crystal	space group	system	theory	remark	surface energy [J/m²]
Nb3WMo2	Imma	(001) surface, 13.6 Å film	SG4	doubtful: it includes the strain energy of another functional's geometry	3.05
AgCu₂Al₄	I4mm	(100) surface, d_slab = 5.5 Å	hybrid DFT (HSE06)	doubtful: it includes the strain energy of another functional's geometry	1.08